| Crystal | Space group | System | observed | Theory | Result |
|---|---|---|---|---|---|
| B2O3 | Imm2 | - | B2O3 (amorphous): density = 1.8 g/cm³; B2O3 (hexagonal, P3121): cohesive energy = 6.4718 eV per atom (0 K) | r2SCAN meta-GGA | crystallographic density Dx 3.14 g/cc; energy relative to the most stable decomposition products 60 meV atom⁻¹; cohesive energy Ec 6.66 eV atom⁻¹ |
| AlBiSc2Te5 | P3m1 | - | - | r²SCAN+rVV10 | crystallographic density Dx 5.73 g/cc; energy relative to the most stable decomposition products 75 meV atom⁻¹; cohesive energy Ec 3.93 eV atom⁻¹; electronic DOS g(EF) 0.02 per eV per atom |
| Nb2CN | R-3m | - | - | r2SCAN meta-GGA | crystallographic density Dx 7.93 g/cc; energy relative to the most stable decomposition products 85 meV atom⁻¹; cohesive energy Ec 7.22 eV atom⁻¹; electronic DOS g(EF) 0.29 per eV per atom |
| MgSc4ON4 | I4/m | - | - | r2SCAN meta-GGA | crystallographic density Dx 4.12 g/cc; energy relative to the most stable decomposition products 56 meV atom⁻¹; cohesive energy Ec 6.26 eV atom⁻¹ |
| Co2MoNbS6 | R-3m | - | - | r²SCAN+rVV10 | crystallographic density Dx 5.10 g/cc; energy relative to the most stable decomposition products 25 meV atom⁻¹; cohesive energy Ec 5.00 eV atom⁻¹; electronic DOS g(EF) 0.10 per eV per atom |
| zincblende BiGa | - | spin-paired calculation | - | r²SCAN+rVV10 | crystallographic density Dx 7.34 g/cc; cohesive energy Ec 2.78 eV atom⁻¹; electronic DOS g(EF) 0.051 per eV per atom |
| Ge4K3Li | Pnma | - | - | r2SCAN meta-GGA | crystallographic density Dx 2.89 g/cc; energy relative to the most stable decomposition products -3 meV atom⁻¹; cohesive energy Ec 2.78 eV atom⁻¹ |
| Fe3N2S | Cc | - | - | r2SCAN meta-GGA | crystallographic density Dx 4.82 g/cc; energy relative to the most stable decomposition products 43 meV atom⁻¹; cohesive energy Ec 4.66 eV atom⁻¹ |
| YNbCo | P4/nmm | - | - | r2SCAN meta-GGA | crystallographic density Dx 6.77 g/cc; energy relative to the most stable decomposition products 58 meV atom⁻¹; cohesive energy Ec 5.12 eV atom⁻¹; electronic DOS g(EF) 0.61 per eV per atom |
| BaMoSe6Sr2 | P-1 | - | - | r2SCAN meta-GGA | crystallographic density Dx 5.05 g/cc; energy relative to the most stable decomposition products 46 meV atom⁻¹; cohesive energy Ec 4.26 eV atom⁻¹ |
| Co5Pd3 | P4/mmm | - | - | r2SCAN meta-GGA | crystallographic density Dx 10.17 g/cc; energy relative to the most stable decomposition products 64 meV atom⁻¹; cohesive energy Ec 4.44 eV atom⁻¹; electronic DOS g(EF) 0.76 per eV per atom |
| FNbO2 | R3m | - | FNbO2 (cubic, Pm-3m): density = 4 g/cm³ (298 K) | r2SCAN meta-GGA | crystallographic density Dx 3.22 g/cc; energy relative to the most stable decomposition products 284 meV atom⁻¹; cohesive energy Ec 6.06 eV atom⁻¹ |
| MnO3Ti-II | - | - | density = 4.68 g/cm³ (LiNbO3 structure (MnO3Ti-II)) | r2SCAN meta-GGA | crystallographic density Dx 4.70 g/cc; energy relative to the most stable decomposition products 37 meV atom⁻¹; cohesive energy Ec 6.08 eV atom⁻¹ |
| CaAlO2 | Imma | - | - | r2SCAN meta-GGA | crystallographic density Dx 3.18 g/cc; energy relative to the most stable decomposition products 265 meV atom⁻¹; cohesive energy Ec 5.60 eV atom⁻¹; electronic DOS g(EF) 0.16 per eV per atom |
| Cr2Ga3Si | P4mm | - | - | r2SCAN meta-GGA | crystallographic density Dx 6.17 g/cc; energy relative to the most stable decomposition products 107 meV atom⁻¹; cohesive energy Ec 3.41 eV atom⁻¹; electronic DOS g(EF) 0.46 per eV per atom |
| B4F28Li4Si3 | R3 | - | - | r2SCAN meta-GGA | crystallographic density Dx 1.98 g/cc; energy relative to the most stable decomposition products 17 meV atom⁻¹; cohesive energy Ec 5.02 eV atom⁻¹ |